amorphous MoO3 with 4.1 OH/nm² (model of the native oxide on Mo), inhibitor layer of trimethoxy(propyl)silane (bound by Si(nPr)(OMe)3 → SiC5H13O2* + CH3O*), 1.46 nm² cell | optB88-vdW//r2SCAN+rVV10 (remark: r2SCAN+rVV10 missed its lab check on layers' densities and losses; one patch of a glass that a learned potential made; the reference surface relaxed to a lower form) | reaction energy per added molecule (from 0 to 0.7 per nm²) -1.27 eV
regular Si-Si bond with added 2 H near the interface of nitrided SiO2 on Si(001), 1.2 Å into the Si from interface 1 | HSE (remark: one site in one model) | net spin moment (charge state +2) 0.00 μB
initially clean amorphous InGaZnO4 with 6.0 O atoms per nm² each replaced by 2 F, 1.16 nm² cell | r2SCAN+rVV10 (remark: one patch of a glass that a learned potential made) | mean Bader charge before the modification (surface In bonded to 1 F of the added atoms) 1.92 e | mean Bader charge after the modification (surface In bonded to 1 F of the added atoms) 1.97 e | mean length of the intact back bonds to O before the modification (surface In bonded to 1 F of the added atoms) 2.120 Å | mean length of the intact back bonds to O after the modification (surface In bonded to 1 F of the added atoms) 2.096 Å
reaction MoHCp2* → MoCp2* + H* on Mo(110) | harmonic transition-state theory on rev-vdW-DF2 (remark: this method missed its lab check on barriers) | log10 of the forward rate constant in s⁻¹ (200 °C) 12.2 | log10 of the forward rate constant in s⁻¹ (300 °C) 12.3 | log10 of the forward rate constant in s⁻¹ (400 °C) 12.4 | log10 of the backward rate constant in s⁻¹ (300 °C, per site at unit coverages) 11.1
(0001)-oriented LaF3 surface, ligand transfer F* + SiCl4 → Cl* + SiFCl3, which hands Cl to a top La atom (originally bonded to 9 F; already with 1 Cl in place of as many F), 1.33 nm² cell | transition-state theory on RPBE//r2SCAN+rVV10 (remark: r2SCAN+rVV10 missed its lab check on barriers; other bonds change too; the barrier may be largely the molecule's release from another site) | log10 of the rate of crossing the barrier in s⁻¹ (from the gas at 1 Torr, per free site, 150 °C) -14.3 | log10 of the rate of crossing the barrier in s⁻¹ (from the gas at 1 Torr, per free site, 250 °C) -11.3 | log10 of the rate of crossing the barrier in s⁻¹ (from the gas at 1 Torr, per free site, 350 °C) -9.3
α-cristobalite SiO2(101) slab bearing 4.9 single silanols (≡Si-OH) per square nanometer of surface, band of the wag of CH2 bonded to C and Si (mixed with the rock of CH3 bonded to C; one mode per cell) at the reacting site after the step O-H* + Si(nPr)(OMe)3 → O-Si(nPr)(OMe)2* + MeOH, 1.6 nm² cell | r2SCAN+rVV10 (remark: such values missed their lab check in r2SCAN+rVV10; the product may have lower forms) | harmonic wavenumber 1238 cm-1
H-covered AlN(0001), reaction GaCH3(g) + H* → GaH(CH3)* (insertion in a surface bond) at a surface Al atom, H on three top atoms in four, 1.00 nm² cell | ωB97M-V//r2SCAN+rVV10 (remark: not checked against measurements) | adsorption energy before reaction (negative if bound) -2.64 eV
bilayer-stepped 4H-SiC(0001), otherwise H-saturated, reaction NH3(g) → NH2* + H* (dissociative adsorption; NH2 goes to the Si atom and H to the C atom) at an atom of a step's edge and a top atom bonded to it (bare C and bare Si), 2.62 nm² cell | transition-state theory on RPBE//r2SCAN+rVV10 (remark: r2SCAN+rVV10 missed its lab check on barriers) | log10 of the rate constant of crossing the barrier in s⁻¹ (from the adsorbed state, 1100 °C) 10.7 | log10 of the rate constant of crossing the barrier in s⁻¹ (from the adsorbed state, 1350 °C) 11.1 | log10 of the rate constant of crossing the barrier in s⁻¹ (from the adsorbed state, 1600 °C) 11.3
Re on Ti's site in amorphous Ti42C17N41, mean over sites | r²SCAN (remark: a learned potential made the glass) | Bader charge of Re 1.47 e | Bader volume of Re 13.0 Å³ | magnetic moment of Re 0.0 μB | distance from Re to its nearest atom 1.98 Å
uncovered Pt(111) substrate, one impact of a neutral 4 eV Xe atom, incident at 45° from the normal, on a line that passes 1.30 Å from Pt at the top and 0.93 Å from Pt at the top, slab at 0 K, depths below the host's highest atom, negative above it | r2SCAN molecular dynamics (remark: one trajectory, not a mean) | kinetic energy of the slab (at 160.2 fs) 0.50 eV | kinetic energy of the slab (at 172.2 fs) 0.78 eV | kinetic energy of the slab (at 250.2 fs) 0.65 eV | kinetic energy of the slab (at 286.2 fs) 0.47 eV | kinetic energy of the slab (at 322.2 fs) 0.66 eV | kinetic energy of the slab (at 394.2 fs) 1.08 eV
aqueous cleavage of the Ga-O bond of Ga(OH)2(H2O)-OIn(OH)2(H2O) (a cluster model of an oxide of In, Ga, Zn or Sn, such as IGZO or ITO) by oxalic acid, 3 further explicit waters, etchant at 1 mol/L, a path on which the metal first binds the new group | ωB97M-V/SMD//B3LYP-D4 (remark: this method missed its lab check; includes the metal's uptake of water; the metal may hold too few waters; forms with a further bridge, which can be much lower, were left out) | Gibbs energy of the product complex relative to the separated reactants (25 °C) -28.3 kJ/mol
Zn substituting for Al near the a-Al2O3/a-InGaZn4O7 interface, 0.4 Å into the amorphous InGaZn4O7 from interface 1, at a site bonded to 5 O | HSE (remark: one site in one model) | net spin moment (charge state 0) 1 μB | length of the Zn atom's shortest bond, to O (charge state 0) 1.893 Å | intrinsic atomic orbital (IAO) charge of the Zn atom (charge state 0) 1.51 e | largest Hirshfeld spin of one atom, on O (charge state 0) 0.66 μB
indium monophosphide, phosphorus–indium divacancy, charge -1, spin 1/2, about C3v symmetry, nucleus: P with 4 In at 2.56 Å, 6.33 Å from the atom with the most spin, mean of 3 alike | DD-PBE0 on HSE06 geometries (remark: this charge is never the stable one; the isotropic part lacks core polarization) | isotropic ³¹P hyperfine coupling a 17.4 MHz | axial ³¹P hyperfine coupling b (A∥ = a + 2b) 2.45 MHz
N on C's site near the interface of SiO2 on 4H-SiC(11-20), 2.4 Å into the 4H-SiC from interface 1 | HISS (remark: one site in one model; the same calculation in HSE06 missed its lab check) | transition level above valence band of 4H-SiC (+1/0) 1.89 eV | transition level above valence band of 4H-SiC (0/-1) 2.40 eV
dication [Zn(NH3)4]²⁺ in water, tetrahedral, singlet | B3LYP-D4/C-PCM with no outer waters | highest harmonic wavenumber 3558 cm-1
H-covered Ge(001)-2×1, with one Ga atom as the first atom's partner in its dimer, reaction H* + H* → H2(g) (recombinative desorption) at neighbouring atoms of two dimers in one row (Ge-H and Ge-H), no H on Ga, 2.56 nm² cell | RPBE//r2SCAN+rVV10 (remark: not checked against measurements) | reaction energy (to the separated products) 0.92 eV | reaction energy (to the adsorbed products, before desorption) 0.94 eV | desorption energy of the gaseous product -0.02 eV
polar orthorhombic (Pca21) HfO2 with Lu on 6.25% of the cation sites and Ta on 6.25% of the cation sites, stress-free, one quasi-random Hf28Lu2Ta2O64 cell, single domain, axis 1 the long one and 3 along the polarization as counted from fluorite | LDA (remark: not checked against measurements) | elastic constant C11 423 GPa | elastic constant C22 413 GPa | elastic constant C33 396 GPa | elastic constant C23 139 GPa | elastic constant C13 134 GPa | elastic constant C12 170 GPa
gaseous CFClI⁻, anion of: chlorofluoroiodomethyl radical | ωB97M-V//ωB97X-D3(BJ) | ground-state spin multiplicity 1
vacancy-compensated ZB GaN (4.17% of cation sites and 4.17% of N sites vacant), stress-free, Ga46N46 cell | r2SCAN+rVV10 | lattice constant a 4.502 Å
elemental silicon, F interstitial next to a lattice vacancy, net spin 1 μB at charge 0 and 2 μB at charge -1 | HSE (remark: the spin is unsure; such values missed their lab check) | relaxation energy (charge 0, from the geometry of charge -1) 0.17 eV | Huang Rhys factor (charge 0, from the geometry of charge -1) 14 | effective phonon energy (charge 0, along the 0/-1 configuration coordinate) 13 meV | relaxation energy (charge -1, from the geometry of charge 0) 0.22 eV | Huang Rhys factor (charge -1, from the geometry of charge 0) 18 | effective phonon energy (charge -1, along the 0/-1 configuration coordinate) 12 meV
amorphous oxide of In and Ga in the atomic ratio 1:1, In atom (with a share of the trapped electrons; neighbours O at 2.13, 2.14, 2.16, 2.31 and 2.61 Å; nearest metal In at 2.96 Å; 3.09 Å from the defect) at interstitial H (charge -1; as a hydroxyl; nearest metals In at 2.4 Å, In at 2.5 Å, Ga at 2.8 Å, In at 2.9 Å and In at 3.0 Å) | LAK ΔSCF on r2SCAN geometries (remark: not checked against measurements; a learned potential made the glass; it may ionize in a larger cell; metals trap two of the electrons, and in HSE06 such forms are almost never as stable as charge +1; includes a lasting rearrangement of the glass; without the cell's charged background, about 0.2 eV higher per unit of positive charge) | core-level In 3d binding-energy shift (relative to its element's mean in the defect-free film) -0.67 eV
adsorbate-free Ir (111) facet, C atom (bonded to 2 C and N, and to Ir of the surface) of intact adsorbed aniline, coverage 0.98 per nm² | PBEsol ΔSCF on r2SCAN+rVV10 geometries (remark: its lab check passed, but had no case like this) | core-level C 1s binding energy (from the Fermi level, calibrated to one measured line) 285.87 eV
NH2/NH-terminated amorphous Si3N4 (4.3 NH2/nm², 4.3 NH/nm²), bis(cyclopentadienyl)ruthenium adsorbed on a full inhibitor layer of acetic acid (bound by AcOH + NH2* → C2H3O2* + NH3; 4.3 per nm²), 1.16 nm² cell | rev-vdW-DF2//r2SCAN+rVV10 (remark: not checked against measurements; one patch of a glass that a learned potential made; the slab has a lower form) | molecular adsorption energy (negative if bound) -0.67 eV
cobalt disilicide (space group #225), isolated 0.71 nm thick (100) slab, 5 atomic layers, both faces Si-terminated, with 7.1 Cl atoms/nm² adsorbed in an ordered layer on the top face, 300 K, current along [011] | r²SCAN (remark: not checked against measurements) | ballistic conductance per width (Fermi level shifted by -0.2 eV) 7.73 G₀/nm | ballistic conductance per width (Fermi level shifted by -0.1 eV) 6.96 G₀/nm | ballistic conductance per width (Fermi level shifted by +0.1 eV) 6.92 G₀/nm | ballistic conductance per width (Fermi level shifted by +0.2 eV) 7.22 G₀/nm
TiCl4 over W(110) half covered by a (2×1) O adlayer in threefold hollows, coverage 0.88 per nm², intact | r2SCAN+rVV10 (remark: partly dissociated, with a bond stretched by over 18%; at best metastable, as a reacted form is lower in r2SCAN+rVV10) | deformation energy of the surface 0.60 eV | deformation energy of the adsorbate 1.97 eV | interaction energy of the deformed adsorbate and surface -4.21 eV | nonlocal dispersion term of the adsorption energy -0.71 eV | zero-point energy change on adsorption 0.01 eV | highest harmonic wavenumber of the adsorbate 459 cm-1
aqueous cleavage of the B-O bond of B(OH)2-OSi(OH)3 (a cluster model of borosilicate glass) by water (helped by acetic acid), 3 further explicit waters, etchant at 1 mol/L, associative path | LC-ωPBE-D3(BJ)/SMD//B3LYP-D4 (remark: this method missed its lab check; the change with temperature is unreliable) | log10 of the Eyring rate per bond in s⁻¹ (80 °C, 1 mol/L of etchant) 4.3
F atom elimination from RhF(CO)3 upon gas-phase electron capture to leave the Rh(CO)3⁻ anion | ωB97M-V//ωB97X-D3(BJ) (remark: not checked against measurements) | thermochemical threshold energy at 0 K 2.17 eV
H_fcc/Ru(0001) at θ_H = 1, O atom (bonded to 3 Ru of the surface) of adsorbed atomic O, coverage 0.99 per nm² | PBEsol ΔSCF on r2SCAN+rVV10 geometries (remark: at best metastable, as a reacted form is lower; a bond of the surface opens) | core-level O 1s binding energy (from the Fermi level, calibrated to one measured line) 530.33 eV
WOCl2* → WCl2* + O* on the Si-terminated tetragonal WSi2(112) surface | harmonic transition-state theory on r2SCAN+rVV10//rev-vdW-DF2 (remark: the same calculation in rev-vdW-DF2 missed its lab check on barriers) | log10 of the forward rate constant in s⁻¹ (200 °C) 5.5 | log10 of the forward rate constant in s⁻¹ (300 °C) 6.7 | log10 of the forward rate constant in s⁻¹ (400 °C) 7.6
the reaction Ru(cyclo[CCHCHCHCH])(Cp)* → Ru(Cp)* + cyclo[CCHCHCHCH]* on Ru/Si-terminated CsCl-type RuSi(110) | RPBE//rev-vdW-DF2 (remark: this method puts whole depositions too far uphill) | reaction energy (each species adsorbed separately) 0.26 eV
(100) intermetallic CuAl surface (space group #12), outer planes as cut: Al/Cu/Cu/Al at depths of 0.0/0.9/1.0/1.9 Å, axes: 12.1 × 4.1 × 6.9 Å | RPBE//rev-vdW-DF2 (remark: not checked against measurements) | surface energy 1.37 J/m²
Ruddlesden-Popper phase Sr5Ti4O13, (001) film at -0.5% biaxial strain, space group Ccce, the ideal Ruddlesden-Popper cell's axes a ≤ b | GGA-PBEsol (remark: the same calculation in r2SCAN+rVV10 missed its lab check; r2SCAN+rVV10 missed a lab check of how strain shifts anatase's soft mode) | soft-mode frequency along a 51 cm-1 | soft-mode frequency along b 51 cm-1 | soft-mode frequency along c 173 cm-1 | soft-mode share of the ionic permittivity along a 0.37 | soft-mode share of the ionic permittivity along b 0.37 | soft-mode share of the ionic permittivity along c 0.27